{"formula": "Ti3Nb3Ge2Si", "sg": "P-62m", "case": "(10-10) surface, 17.7 Å film", "xc": "DFT (LDA)", "electronic DOS in a window of about ±0.2 eV centered on the Fermi energy [states/eV per atom]": 0.722}
{"formula": "SrMg₆Zn₄", "sg": "P6̄m2, hexagonal", "case": "Mg-site Pb (12-fold site), 1 out of 18", "xc": "optPBE-vdW", "remark": "doubtful: it includes the strain energy of another functional's geometry", "substitution energy [eV]": 0.19}
{"formula": "Sr₃Zn₈Ga₃", "sg": "P1̄, triclinic", "case": "neutral Zn self-interstitial, 28-atom supercell", "xc": "HISS", "electronic DOS in a window of about ±0.4 eV centered on the Fermi energy [states/eV per atom]": 0.310}
{"formula": "Ti₄PdS₈", "sg": "C2/m, monoclinic", "case": "S-site P (site 1 of 3), 1 out of 16", "xc": "r2SCAN+SOC", "electronic DOS in a window of about ±0.4 eV centered on the Fermi energy [states/eV per atom]": 0.335}
{"formula": "NiAs-type cobalt monosulfide", "sg": "P6₃/mmc, hexagonal", "case": "(101̄0)-oriented surface, 8.6 Å slab", "xc": "DFT (LDA)", "electronic DOS in a window of about ±0.2 eV centered on the Fermi energy [states/eV per atom]": 1.000}
{"formula": "WAlO₄", "sg": "Cmmm, orthorhombic", "case": "W-site Sb, 1 out of 4", "xc": "DFT-PBEsol", "remark": "doubtful: two programs disagree under PBEsol", "substitution energy [eV]": 2.19}
{"formula": "Fe₆CoGe", "sg": "P4/mmm, tetragonal", "case": "Co-site Ga, 1 out of 4", "xc": "DFT (r2SCAN)", "substitution energy [eV]": 0.22}
{"formula": "Ni5AgAu2In16", "sg": "I222", "xc": "DFT (r2SCAN)", "mass density [g/cc]": 9.240, "average nearest-neighbor distance [angstrom]": 2.726, "cell parameter a [angstrom]": 9.355, "b-axis lattice constant [angstrom]": 9.360, "length of lattice vector c [angstrom]": 10.80, "mean separation ⟨d⟩ between silver and its 10 closest neighbors [angstrom]": 2.854}